Computed values

DFT-PBEsol gives V_Nb⁰ in MoNbN2 (Pmma) (32-atom cell) a mean density of states in a window of roughly ±0.4 eV centred on EF of 0.395 states/eV per atom.
DFT-HSE06 gives Cu_Ni in AlNiRuTi (F-43m) (1 in 8) a mean density of states in a window of roughly ±0.4 eV centred on EF of 0.478 states/eV per atom.
WC predicts that RhY4 (I-42d) has a mean density of states in a window of roughly ±0.4 eV centred on EF of 1.199 states/eV per atom.
optB88-vdW predicts that Sc_Ti in gamma-CuTi-type AgTi (1 in 16) has a mean density of states in a window of roughly ±0.4 eV centred on EF of 0.586 states/eV per atom.
GAM predicts that S_O (next to 1 Ni) in Bi2NiO6 (P42/mnm) (1 in 24) has a mean density of states in a window of roughly ±0.4 eV centred on EF of 0.303 states/eV per atom, a spin polarization near the Fermi level of -48.50 %, a net magnetic moment of the simulation cell (spin only) of 7.688 μ_B and a maximum spin magnetic moment on a single atom of 1.522 μ_B.
optB88-vdW gives v_W⁰ (15-fold site) in W5V8 (R-3m) (52-atom cell) a mean density of states in a window of roughly ±0.4 eV centred on EF of 1.054 states/eV per atom.
DFT-PBEsol predicts that Al_Ga (next to 8 Ga, 2 La and 2 Sc) in Ga6ScLa (P4/mmm) (1 in 24) has a mean density of states in a window of roughly ±0.4 eV centred on EF of 0.443 states/eV per atom.
DFT-PBEsol gives V_O⁰ (next to 1 Al) in AlIn4CuO8 (F-43m) (28-atom cell) a mean density of states in a window of roughly ±0.4 eV centred on EF of 0.279 states/eV per atom, a net magnetic moment of the simulation cell (spin only) of 0.000 μ_B and a maximum spin magnetic moment on a single atom of 0.000 μ_B.
DFT-r2SCAN predicts that BiPdS (P213) has a mean density of states in a window of roughly ±0.4 eV centred on EF of 0.390 states/eV per atom.
HISS gives V_Zn⁰ (site 4 of 5) in AlZn7Sr2 (P-4m2) (30-atom cell) a mean density of states in a window of roughly ±0.4 eV centred on EF of 0.399 states/eV per atom.
SG4 gives Nb_i⁰ in InNb4SiC2 (P-6m2) (32-atom cell) a mean density of states in a window of roughly ±0.4 eV centred on EF of 0.423 states/eV per atom.
BLYP gives Ga_Cu in L12 CuAu3 (25% Ga) a mean density of states in a window of roughly ±0.4 eV centred on EF of 0.306 states/eV per atom.
DFT-PBEsol gives a neutral Zr vacancy in MgSc2ZrO (P4/mmm) (40-atom cell) a mean density of states in a window of roughly ±0.4 eV centred on EF of 0.705 states/eV per atom.
DFT-r2SCAN predicts that Au7Ag2 (P-31m) (remark: doubtful) has a mean density of states in a window of roughly ±0.4 eV centred on EF of 0.317 states/eV per atom.
HSE12 gives Cs_Ba in BaSi2 (P6/mmm) (6.25% Cs) a mean density of states in a window of roughly ±0.4 eV centred on EF of 0.364 states/eV per atom.
HSE12s gives Zr_Hf in TaHfN2 (P-3m1) (1 in 9) a mean density of states in a window of roughly ±0.4 eV centred on EF of 0.348 states/eV per atom.
DFT-HSE06 predicts that Rh7Ir (Fm-3m) has a mean density of states in a window of roughly ±0.4 eV centred on EF of 0.931 states/eV per atom.
DFT-HSE06 predicts that HfNb6MoN8 (Pmm2) has a mean density of states in a window of roughly ±0.4 eV centred on EF of 0.162 states/eV per atom.
r²SCAN+SOC gives V_Sc⁰ (next to 12 Al, 1 Hf and 3 Sc) in Al8HfSc3 (Cm) (36-atom cell) a mean density of states in a window of roughly ±0.4 eV centred on EF of 0.466 states/eV per atom.
DFT-r2SCAN predicts that Bi_i⁰ in BiCa2As (P4/mmm) (32-atom cell) has a mean density of states in a window of roughly ±0.4 eV centred on EF of 0.436 states/eV per atom.
DFT-PBEsol predicts that Ga3Ni2Co2Hf (P-4m2) has a mean density of states in a window of roughly ±0.4 eV centred on EF of 0.708 states/eV per atom.
DFT-r2SCAN predicts that In5NAsP2Sb (Pm) has a mean density of states in a window of roughly ±0.4 eV centred on EF of 0.079 states/eV per atom.
optB88-vdW gives MoTiSi (P31m) a mean density of states in a window of roughly ±0.4 eV centred on EF of 0.845 states/eV per atom.
DFT-HSE06 predicts that Al substituting for Mg (next to 12 Mg) in Mg14CuBi (P-6m2) (7.14% Al) has a mean density of states in a window of roughly ±0.4 eV centred on EF of 0.344 states/eV per atom.